First-principles data

Q: What does r²SCAN+U+rVV10 shifted to the HSE06 gap give for FeI2 [C2/m]?
A: The onset of direct absorption at 1 per μm is 3.30 eV, the calculated onset above band gap is 0.38 eV, the onset of direct absorption at 10 per μm is 3.52 eV and the efficiency of an ideal solar cell 0.5 μm thick by direct absorption is 2.3 %.

Q: What does DFT-r2SCAN give for NbRuPt [No. 63]?
A: The quadrupole coupling size (Ru) is 4.55 MHz, the highest NQR line (Ru) is 1.29 MHz, the field gradient Vzz (Pt) is 2.85 ×10²¹ V/m² and the field gradient's asymmetry (Pt) is 0.91.

Q: What does DFT-r2SCAN give for ordered Hf0.5Zr1.5Au [No. 99]?
A: The field gradient Vzz (Hf) is 4.68 ×10²¹ V/m², the quadrupole coupling size (Hf) is 381 MHz and the highest NQR line (Hf) is 81.7 MHz.

Task: estimate the r²SCAN + SOC result for LaYCo4P4 [No. 123].
Answer: orbital moments (spins along c, Co) 0.028 μB and orbital moments (spins along a, Co) 0.020 μB

Q: What does r²SCAN with HSE06 band edges give for interstitial N in YSc5N6 [C2/m] (remark: further charges may be stable)?
A: The transition level above valence band (+3/+2) is 0.04 eV, the transition level below conduction band (+3/+2) is 0.91 eV and the transition level above valence band (+2/+1) is 0.13 eV.

Q: What does DFT-HSE06 give for an Al vacancy defect adjacent to an O vacancy defect in rhombohedral perovskite lanthanum aluminum oxide (remark: the host may rearrange around v_Al–v_O(+3); the host may rearrange around v_Al(+2); a lower state of v_Al(+2) may be missing; a level of v_Al–v_O may be missing)?
A: The binding energy (positive if they attract) (Fermi level at the valence band's top) is 0.81 eV.

Q: What does r²SCAN+rVV10 give for AuAs3Te4 [I4/mmm]?
A: The field gradient Vzz (Au) is 0.86 ×10²¹ V/m², the field gradient's asymmetry (Au) is 0.00, the quadrupole coupling size (Au) is 11.3 MHz and the highest NQR line (Au) is 5.67 MHz.

Q: What does DFT-r2SCAN give for Ca2AgAu [No. 26]?
A: The field gradient Vzz (Au) is 13.1 ×10²¹ V/m², the field gradient's asymmetry (Au) is 0.57, the quadrupole coupling size (Au) is 174 MHz and the highest NQR line (Au) is 91.6 MHz.

Task: estimate the DFT-r2SCAN result for CoSn2 [Cmce].
Answer: elastic constant (C13) 27.3 GPa and elastic constant (C23) 15.2 GPa

Q: What does r²SCAN + SOC give for Hf2Fe3Zn [P63/mmc]?
A: The orbital moments (spins along c, Hf) is -0.033 μB, the orbital moments (spins along c, Fe) is 0.045 μB and the orbital moments (spins along a, Hf) is -0.023 μB.

Q: What does r²SCAN + SOC give for BiTeSe3 [No. 11] (remark: The undoped crystal's own electrons and holes change the coefficient by 10 μV/K or more up to 10²¹ per cm³ at 300 K, up to 10²¹ at 600 K and up to 10²¹ at 900 K, and the second set's often at heavier doping and lower temperature too. Those values, of which some even have their sign reversed, hang on the overlap, and on giving electrons and holes the same relaxation time. r2SCAN can close a real gap. HSE06 gives these bands no gap)?
A: The undoped Seebeck coefficient (300 K) is 0 μV/K, the undoped Seebeck coefficient (600 K) is 0 μV/K and the undoped Seebeck coefficient (900 K) is -4 μV/K.

Task: estimate the DFT-r2SCAN result for a Cl atom occupying an O lattice site adjacent to a Hf atom occupying an Al lattice site in corundum (aluminium oxide) (remark: the host may rearrange around Cl_O–Hf_Al(-2); the host may rearrange around Cl_O–Hf_Al(-3); some electrons of Cl_O–Hf_Al(-3) may be the host's own; a lower state of Cl_O–Hf_Al(-3) may be missing).
Answer: transition level above valence band (-2/-3) 7.21 eV

Task: estimate the r²SCAN + SOC result for FeNi9Si2 [P4/mmm].
Answer: magnetic anisotropy constant -0.044 MJ/m³ and magnetic anisotropy energy -0.0058 meV per magnetic atom

Task: estimate the r²SCAN+rVV10 result for KAuBr2 [R-3m].
Answer: field gradient Vzz (Au) -36.1 ×10²¹ V/m² and field gradient's asymmetry (Au) 0.00

Task: estimate the DFT-r2SCAN result for the 197Au Mössbauer spectrum of Pd5AuAl6 [Cmmm].
Answer: quadrupole splitting (Au) -0.12 mm/s

Task: estimate the HSEsol result for hcp Dy [P63/mmc].
Answer: lattice constant a 3.574 Å and lattice constant c 5.701 Å
In the lab, it shows a = 3.59 Å (hexagonal).